Simulation summary

Au2TlBi4 [P4_2/mnm, No. 136] by r2SCAN+rVV10 => density 11.92 g/cm³, atomization energy per atom 2.81 eV/atom, DOS at EF 0.36 per eV per atom